DFT results

r²SCAN run on InGaAlSb2As in Pm finished: energy of mixing from InGaAlAs3 and InGaAlSb3 in the Pm structure = 35.44 meV/atom
PBEsol run on In2Ga2Al2Sb5As in Pm finished: energy of mixing from InGaAlAs3 and InGaAlSb3 in the Pm structure = 18.80 meV/atom